Simulation summary

KNaNb2O6 (space group Imm2)
functional: r²SCAN
net magnetic moment: 0.00 μB/atom